[PBEsol on HSE06 geometries] diamond cubic Si (Fd-3m), interstitial Au, charge 0, spin 1/2, about Td symmetry, nucleus: Si with 4 Si at 2.35 to 2.36 Å, 9.74 Å from the atom with the most spin, mean of 12 alike (remark: this charge is never the stable one; probably depends on the cell's size): ∫(ρ↑ − ρ↓) dV over the atom's Voronoi cell = 0.005 electrons
[PBEsol on HSE06 geometries] monoclinic HfO2, Fe substitutional on Hf (Fe_Hf), charge +1, spin 5/2, about C1 symmetry, nucleus: Fe with 6 O at 1.80 to 2.21 Å, part of the defect and with the most spin (remark: not a gapped ground state in this method): ∫(ρ↑ − ρ↓) dV over the atom's Voronoi cell = 3.252 electrons
[DD-PBE0 on HSE06 geometries] β-Si3N4 (P63/m, no. 176), Au substitutional on Si (Au_Si), charge -2, spin 1/2, about C1 symmetry, nucleus: Si with 4 N at 1.67 to 1.75 Å, 3.14 Å from the atom with the most spin: ∫(ρ↑ − ρ↓) dV over the atom's Voronoi cell = 0.012 electrons
[HSE06 hybrid DFT] 4H-SiC (P63mc, no. 186), vacancy–B defect pair (V_C–B_Si), 4H polytype, charge 0, spin 1/2, on the hexagonal site of C and the quasi-cubic site of Si, about Cs symmetry, nucleus: Si with 4 C at 1.88 Å, 3.04 Å from the atom with the most spin: ∫(ρ↑ − ρ↓) dV over the atom's Voronoi cell = 0.018 electrons, s-projected spin magnetization within the atom's PAW sphere = 0.003 electrons, site-projected net spin of p character (PAW sphere) = 0.005 electrons, d-orbital spin population in the atom's PAW sphere = 0.004 electrons
[PBEsol on HSE06 geometries] low quartz (SiO2), F–B defect pair (F_O–B_Si), charge -1, spin 1/2, about C1 symmetry, nucleus: F with 1 B at 1.48 Å, part of the defect, 2.1 Å from the atom with the most spin (remark: this charge is never the stable one): ∫(ρ↑ − ρ↓) dV over the atom's Voronoi cell = 0.109 electrons